Simulation summary

TaMoCo4 (C2/m), neutral Co-on-Mo antisite, 36-atom cell / r2SCAN / average displacement of first-nearest-neighbor atoms away from the defect site -0.022 Å / maximum change in position of a host atom 0.060 Å
CoSc₂Si₂ (C2/m, No. 12), neutral Sc monovacancy (10-fold site), supercell size: 30 atoms / r2SCAN / average displacement of first-nearest-neighbor atoms away from the defect site -0.017 Å / maximum change in position of a host atom 0.093 Å
Cu₆Pd (R3̄m, No. 166), neutral Pd monovacancy, supercell size: 28 atoms / r2SCAN / average displacement of first-nearest-neighbor atoms away from the defect site -0.209 Å / maximum change in position of a host atom 0.219 Å
Cu2HgO4 (I41/amd), neutral Hg-on-Cu antisite, 28-atom cell / r2SCAN / average displacement of first-nearest-neighbor atoms away from the defect site 0.279 Å / maximum change in position of a host atom 0.302 Å
ReVMo₂Te₈ (Imm2, No. 44), neutral Te monovacancy (site 3 of 4), supercell size: 24 atoms / r²SCAN+rVV10 / average displacement of first-nearest-neighbor atoms away from the defect site -0.076 Å / maximum change in position of a host atom 0.095 Å
In6GaAlN8 (Cm), neutral In vacancy (site 2 of 6), 32-atom cell / r2SCAN / average displacement of first-nearest-neighbor atoms away from the defect site 0.175 Å / maximum change in position of a host atom 0.248 Å
Pd7Ag (Fm-3m), neutral Ag-on-Pd antisite (next to 12 Pd), 32-atom cell / r2SCAN / average displacement of first-nearest-neighbor atoms away from the defect site 0.014 Å / maximum change in position of a host atom 0.014 Å
Co₅Fe₉Mn₂ (P4/mmm, No. 123), neutral Mn monovacancy (site 2 of 2), supercell size: 32 atoms / r2SCAN / average displacement of first-nearest-neighbor atoms away from the defect site -0.121 Å / maximum change in position of a host atom 0.121 Å
BiInAu₄Sb₂ (I4/mmm, No. 139), neutral Sb monovacancy, supercell size: 32 atoms / r2SCAN / average displacement of first-nearest-neighbor atoms away from the defect site -0.551 Å / maximum change in position of a host atom 1.427 Å
Ni5Cu2Ga (I4/mmm), neutral Ga vacancy, 32-atom cell / r2SCAN / average displacement of first-nearest-neighbor atoms away from the defect site -0.055 Å / maximum change in position of a host atom 0.063 Å
H₂MnSeO₅ (C2/c, No. 15), neutral Mn antisite on the Se site, supercell size: 36 atoms / r2SCAN (remark: not the ground state) / average displacement of first-nearest-neighbor atoms away from the defect site 0.038 Å / maximum change in position of a host atom 0.136 Å
AlGa₇Sb₈ (Pmm2, No. 25), neutral Ga monovacancy (site 3 of 5), supercell size: 32 atoms / r2SCAN / average displacement of first-nearest-neighbor atoms away from the defect site -0.233 Å / maximum change in position of a host atom 0.249 Å
SnZn₃CdO₆ (R3m, No. 160), neutral Cd antisite on the Zn site (site 3 of 3), supercell size: 33 atoms / r2SCAN / average displacement of first-nearest-neighbor atoms away from the defect site 0.219 Å / maximum change in position of a host atom 0.601 Å
Ga7P2AsSb4 (R3m), neutral P vacancy (site 2 of 2), 42-atom cell / r2SCAN / average displacement of first-nearest-neighbor atoms away from the defect site -0.566 Å / maximum change in position of a host atom 2.277 Å
MgCu3Zn9 (P-1), neutral Mg-on-Zn antisite (14-fold site), 26-atom cell / r2SCAN / average displacement of first-nearest-neighbor atoms away from the defect site 0.026 Å / maximum change in position of a host atom 0.214 Å
Sc₄Sb₂PS (P2/m, No. 10), neutral S antisite on the P site, supercell size: 32 atoms / r2SCAN / average displacement of first-nearest-neighbor atoms away from the defect site 0.039 Å / maximum change in position of a host atom 0.040 Å
Nb₂TaN₃ (P3̄m1, No. 164), neutral N monovacancy (site 2 of 4), supercell size: 48 atoms / r2SCAN / average displacement of first-nearest-neighbor atoms away from the defect site -0.020 Å / maximum change in position of a host atom 0.039 Å
K2Ag2ZrTe4 (C2), neutral Ag vacancy (site 2 of 2), 36-atom cell / r2SCAN / average displacement of first-nearest-neighbor atoms away from the defect site -0.040 Å / maximum change in position of a host atom 0.086 Å
PtAgScO₄ (Imma, No. 74), neutral O monovacancy (next to 1 Ag, 1 Pt and 2 Sc), supercell size: 28 atoms / r2SCAN / average displacement of first-nearest-neighbor atoms away from the defect site -0.080 Å / maximum change in position of a host atom 1.004 Å
PdVTi₃Si₃ (Pm, No. 6), neutral vanadium antisite on the Pd site, supercell size: 32 atoms / r2SCAN / average displacement of first-nearest-neighbor atoms away from the defect site -0.047 Å / maximum change in position of a host atom 0.510 Å
W₃TaS₅Te₃ (Pm, No. 6), neutral Te monovacancy (site 1 of 3), supercell size: 24 atoms / r²SCAN+rVV10 / average displacement of first-nearest-neighbor atoms away from the defect site -0.088 Å / maximum change in position of a host atom 0.111 Å
Sc3PtGa5 (P-62m), neutral Pt-on-Sc antisite, 27-atom cell / r2SCAN / average displacement of first-nearest-neighbor atoms away from the defect site -0.018 Å / maximum change in position of a host atom 0.215 Å
Zn₃CdS₃Se (Pma2, No. 28), neutral Zn monovacancy (next to 3 S and 1 Se), supercell size: 32 atoms / r2SCAN / average displacement of first-nearest-neighbor atoms away from the defect site -0.035 Å / maximum change in position of a host atom 0.204 Å
GaPtZr (P6₃/mmc, No. 194), neutral Zr antisite on the Pt site, supercell size: 36 atoms / r2SCAN / average displacement of first-nearest-neighbor atoms away from the defect site 0.029 Å / maximum change in position of a host atom 0.372 Å